Simulation summary

At the PBEsol on rescaled r²SCAN geometries level, the Si-H pair (Si on Al's site and interstitial H) in Al (Fm-3m) (108-site supercell, 3.29 Å apart, sharing 3 host neighbours, H beside 6 Al) (remark: not checked against measurements; takes r2SCAN's k-mesh correction, which is too large for this functional) shows an E_b (positive if bound) of -0.074 eV. According to transition-state theory on PBE0-D3(BJ) on r²SCAN+rVV10 geometries, one HF molecule in borophosphosilicate glass with a 3:2:14 molar ratio of boron to phosphorus to silicon (model composition Si28B6P4O75) (remark: not checked against measurements; the glass is a bond-switching model; for the intact gas, which may also react with the glass; uncertain by an order of magnitude or more; a real film may be far more permeable) has a common logarithm of the infinite-dilution permeability in mol m⁻¹ s⁻¹ Pa⁻¹ at T = 200 °C (median of 5 supercells) of -15.8, a common logarithm of the infinite-dilution permeability in mol m⁻¹ s⁻¹ Pa⁻¹ at T = 400 °C (median of 5 supercells) of -15.6 and a common logarithm of the infinite-dilution permeability in mol m⁻¹ s⁻¹ Pa⁻¹ at T = 900 °C (median of 5 supercells) of -15.3.